Computed values

## a-Si3N4 slab terminated by NH2 (4.3 nm⁻²) and NH (4.3 nm⁻²), reaction N-H* + HfCp2Cl2 → N-Hf(C5H5)2Cl* + HCl (HfCp2Cl2 = dichlorobis(cyclopentadienyl)hafnium) at a full inhibitor layer of acetic acid (bound by AcOH + NH2* → C2H3O2* + NH3; 4.3 per nm²), less one molecule per cell,, lateral cell area 1.16 nm², under 10 Pa of gas
transition-state theory on rev-vdW-DF2//r2SCAN+rVV10 results
remark: not checked against measurements; its edge-sharing tetrahedra may be unusually reactive; one patch of a glass that a learned potential made; the slab has a lower form; with estimated vibrations
decadic logarithm of the rate coefficient in s⁻¹ for reaction out of the adsorbed state at 250 °C: -17.5

## amorphous HfO2 with 6.7 OH per nm², reaction O-H* + HfCl4 → O-HfCl3* + HCl at a full inhibitor layer of ethanol (bound by EtOH + OH* → C2H5O* + H2O; 5.9 per nm²), less one molecule per cell,, 1.19 nm² cell, gas at 10 Pa
transition-state theory on HSE06-D3(BJ)//r2SCAN+rVV10 results
remark: not checked against measurements; one patch of a glass that a learned potential made; with estimated vibrations
decadic logarithm of the rate coefficient in s⁻¹ for reaction out of the adsorbed state at 250 °C: 2.1

## amorphous SiO2 with a methylated surface, used as a model of SiOCH, having 2.8 Si-CH3 and 1.4 OH per square nanometer, reaction O-H* + Ru(EtCp)(dmpd) → O-Ru(EtCp)* + Hdmpd (Ru(EtCp)(dmpd) = (2,4-dimethylpentadienyl)(ethylcyclopentadienyl)ruthenium) at a full inhibitor layer of butylphosphonic acid (bound by BuPO3H2 + OH* → PC4H10O3* + H2O; 0.7 per nm²), lateral cell area 1.45 nm², under 10 Pa of gas
transition-state theory on ωB97M-V//r2SCAN+rVV10 results
remark: not checked against measurements; from a constrained structure, not a true saddle; one patch of a glass that a learned potential made; the slab may have a lower form; the top may be a constrained point on the way into the layer; with estimated vibrations
decadic logarithm of the rate coefficient in s⁻¹ for reaction out of the adsorbed state at 250 °C: -7.6

## W (110), bare, reaction [C2H3O2]* + Mo(NMe2)4 → NMe2* + [C2H3O2]Mo(NMe2)3* (Mo(NMe2)4 = tetrakis(dimethylamido)molybdenum) at a full inhibitor layer of acetic acid (bound by AcOH → C2H3O2* + ½ H2; 7.4 per nm²), lateral cell area 1.48 nm², under 10 Pa of gas
transition-state theory on rev-vdW-DF2//r2SCAN+rVV10 results
remark: not checked against measurements; from a constrained structure, not a true saddle; with estimated vibrations
decadic logarithm of the rate coefficient in s⁻¹ for reaction out of the adsorbed state at 250 °C: -72.9

## amorphous TiO2 with 4.1 OH/nm², reaction O-H* + Hf(MeCp)2Me(OMe) → O-Hf(MeCp)2(OMe)* + CH4 (Hf(MeCp)2Me(OMe) = methoxo(methyl)bis(methylcyclopentadienyl)hafnium), lateral cell area 1.46 nm², under 10 Pa of gas
transition-state theory on ωB97M-V//r2SCAN+rVV10 results
remark: r2SCAN+rVV10 missed its lab check on sticking probabilities; one patch of a glass that a learned potential made
decadic logarithm of the rate coefficient in s⁻¹ for reaction out of the adsorbed state at 250 °C: 8.3

## Ru (0001), bare, reaction MoO2Cl2 → MoO2Cl2* (between the inhibitors) at a full inhibitor layer of ethanol (bound by EtOH → C2H5O* + ½ H2; 5.7 per nm²), less one molecule per cell,, lateral cell area 1.57 nm², under 10 Pa of gas
transition-state theory on rev-vdW-DF2//r2SCAN+rVV10 results
remark: not checked against measurements; from a constrained structure, not a true saddle; the adsorbed precursor is ionized, so this holds only at about one per cell; the inhibitors move aside, over an unknown barrier; the top may be a constrained point on the way into the layer; with estimated vibrations
decadic logarithm of the rate coefficient in s⁻¹ for reaction out of the adsorbed state at 400 °C: 11.6

## Cu (111), bare, reaction Hf(NMe2)4 → Hf(NMe2)3* + NMe2* (Hf(NMe2)4 = tetrakis(dimethylamido)hafnium) at a full inhibitor layer of 3-hexyne (bound by hexyne → C6H9* + ½ H2; 2.7 per nm²), less one molecule per cell,, lateral cell area 1.48 nm², under 10 Pa of gas
transition-state theory on rev-vdW-DF2//r2SCAN+rVV10 results
remark: not checked against measurements; an unconfirmed saddle; the inhibitors move aside, over an unknown barrier; with estimated vibrations
decadic logarithm of the rate coefficient in s⁻¹ for reaction out of the adsorbed state at 250 °C: -8.2

## Co (0001), bare, reaction [C5H14NSi]* + Ru(EtCp)2 → EtCp* + [C5H14NSi]Ru(EtCp)* (Ru(EtCp)2 = bis(ethylcyclopentadienyl)ruthenium) at a full inhibitor layer of (dimethylamino)trimethylsilane (bound by SiMe3(NMe2) → SiC5H14N* + ½ H2; 2.0 per nm²), lateral cell area 1.47 nm², under 10 Pa of gas
transition-state theory on optB88-vdW//r2SCAN+rVV10 results
remark: not checked against measurements; a structure isn't fully relaxed; from a constrained structure, not a true saddle; with estimated vibrations
decadic logarithm of the rate coefficient in s⁻¹ for reaction out of the adsorbed state at 250 °C: -13.4

## amorphous Al2O3 with 7.2 OH/nm², reaction SiMe2Cl2 → SiMe2Cl* + Cl* (SiMe2Cl2 = dichlorodimethylsilane), lateral cell area 1.11 nm², under 10 Pa of gas
transition-state theory on HSE06-D3(BJ)//r2SCAN+rVV10 results
remark: r2SCAN+rVV10 missed its lab check on sticking probabilities; a lower path may exist; one patch of a glass that a learned potential made; the slab has a lower form; with estimated vibrations
decadic logarithm of the rate coefficient in s⁻¹ for reaction out of the adsorbed state at 250 °C: 1.6

## Mo (110), bare, reaction Ru(tmm)(CO)3 → Ru(tmm)(CO)3* (between the inhibitors; Ru(tmm)(CO)3 = tricarbonyl(trimethylenemethane)ruthenium) at a full inhibitor layer of bis(dimethylamino)dimethylsilane (bound by SiMe2(NMe2)2 → SiC6H17N2* + ½ H2; 2.0 per nm²), lateral cell area 1.54 nm², under 10 Pa of gas
transition-state theory on rev-vdW-DF2//r2SCAN+rVV10 results
remark: not checked against measurements; from a constrained structure, not a true saddle; the inhibitors move aside, over an unknown barrier; the top may be a constrained point on the way into the layer; with estimated vibrations
decadic logarithm of the rate coefficient in s⁻¹ for reaction out of the adsorbed state at 250 °C: 10.6

## hydroxylated monoclinic ZrO2(-111), with 4.5 bridging OH per nm², reaction [C5H13O2Si]* + Ru(EtCp)2 → EtCp* + [C5H13O2Si]Ru(EtCp)* (Ru(EtCp)2 = bis(ethylcyclopentadienyl)ruthenium) at a full inhibitor layer of trimethoxy(propyl)silane (bound by Si(nPr)(OMe)3 + H* → SiC5H13O2* + CH4O; 2.3 per nm²), 1.33 nm² cell, gas at 10 Pa
transition-state theory on ωB97M-V//r2SCAN+rVV10 results
remark: not checked against measurements; from a constrained structure, not a true saddle; with estimated vibrations
decadic logarithm of the rate coefficient in s⁻¹ for reaction out of the adsorbed state at 250 °C: -37.4

## Cu2O(100) with 5.6 bridging OH per nm² (a model of copper's native oxide), reaction MoOCl4 → MoOCl3* + Cl*, 1.43 nm² cell, gas at 10 Pa
transition-state theory on HSE06-D3(BJ)//r2SCAN+rVV10 results
remark: r2SCAN+rVV10 missed its lab check on sticking probabilities; a spin crossing wasn't calculated; an electron probably moves on adsorption; its electronic state is in doubt
decadic logarithm of the rate coefficient in s⁻¹ for reaction out of the adsorbed state at 250 °C: 6.4

## clean TiN(100), reaction Ru(PhEt)(Et-chd) → Ru(PhEt)* + Et-chd* (Ru(PhEt)(Et-chd) = (1-ethyl-1,4-cyclohexadiene)(ethylbenzene)ruthenium) at a full inhibitor layer of butylphosphonic acid (bound by BuPO3H2 → PC4H10O3* + ½ H2; 5.6 per nm²), less one molecule per cell,, lateral cell area 1.78 nm², under 10 Pa of gas
transition-state theory on optB88-vdW//r2SCAN+rVV10 results
remark: not checked against measurements; a surface atom is drawn up, over an unknown barrier; from a constrained structure, not a true saddle; its electronic state is in doubt; with estimated vibrations
decadic logarithm of the rate coefficient in s⁻¹ for reaction out of the adsorbed state at 250 °C: -67.8

## amorphous Si2N2O with 1.7 NH2, 3.4 OH and 3.4 NH per nm², reaction SiCl4 → SiCl3* + Cl*, 1.18 nm² cell, gas at 10 Pa
transition-state theory on HSE06-D3(BJ)//r2SCAN+rVV10 results
remark: r2SCAN+rVV10 missed its lab check on sticking probabilities; its edge-sharing tetrahedra may be unusually reactive; one patch of a glass that a learned potential made; the slab has a lower form; with estimated vibrations
decadic logarithm of the rate coefficient in s⁻¹ for reaction out of the adsorbed state at 250 °C: 5.1

## amorphous InGaZnO4 with 6.9 OH/nm², reaction O-[C3H9Si]* + HfCl4 → O-HfCl3* + [C3H9Si]Cl at a full inhibitor layer of (dimethylamino)trimethylsilane (bound by SiMe3(NMe2) + H* → SiC3H9* + C2H7N; 3.4 per nm²), less one molecule per cell,, lateral cell area 1.16 nm², under 10 Pa of gas
transition-state theory on HSE06-D3(BJ)//r2SCAN+rVV10 results
remark: not checked against measurements; one patch of a glass that a learned potential made; the slab has a lower form; with estimated vibrations
decadic logarithm of the rate coefficient in s⁻¹ for reaction out of the adsorbed state at 250 °C: 0.6